First-principles data

low-cristobalite SiO₂(101) (single-silanol coverage: 4.9 nm⁻²), band of the rock of CH3 bonded to Si (mixed with the antisymmetric Si-C stretch of CH3 bonded to Si; the 2nd highest in wavenumber of 3 such; 2 modes per cell) at the reacting site after the step O-H* + SiMe3(NMe2) → O-SiMe3* + HNMe2, cell area 1.6 nm²
functional: r2SCAN+rVV10
remark: such values missed their lab check in r2SCAN+rVV10; the product may have lower forms
harmonic freq. (intensity-weighted avg.): 768 cm^-1
harmonic wavenumber after deuteration (H → D): 629 cm^-1